B4N2AsP in Pm; r²SCAN; wavenumber of the lowest-lying optical phonon at the Brillouin zone centre (negative if imaginary): 174.4 cm-1
Cs3TaS2Se2 in Fmm2, +2% biaxial strain in the (001) plane, other dimensions held; HSE; wavenumber of the lowest-lying optical phonon at the Brillouin zone centre (negative if imaginary): 30.75 cm-1